Calculated properties

TM gives monoclinic Ba3 Ge3 Pb2 Sn1 Sr3 (space group C2) (remark: doubtful: it includes the strain energy of another functional's geometry) a BaSrSnGe–BaSrPbGe mixing energy (Amm2 endmembers as reference) of 0.541 meV atom⁻¹.